hybrid DFT (HSE06) predicts that the Sn_Ga defect (site 2 of 6) in Ga3P2As (space group P3m1, #156) (1/24 substitution) (remark: doubtful) has a calculated largest gap near E_F of 1.096 eV, a net magnetic moment of the simulation cell (spin only) of 0.000 μ_B and a maximum spin magnetic moment on a single atom of 0.000 μ_B. PET-OMat-S (machine-learned potential) gives Sn2Cu3Pd3 (space group Pmmm, #47) a cell volume per atom of 15.5 Å^3/atom. HSE12s predicts that Ga3Tl6Zr2Hf (space group Fmmm, #69) has a calculated band gap of 0.00 eV. DFT (PBEsol) gives a neutral Bi-on-Br antisite in a sheet of BiSeBr (36-atom cell) (remark: doubtful) an ionization potential of 5.63 eV.